First-principles data

orthorhombic La2IrAu (space group Pbcm, #57) by DFT-r2SCAN => reaction energy for releasing solid La 1.08 eV per La atom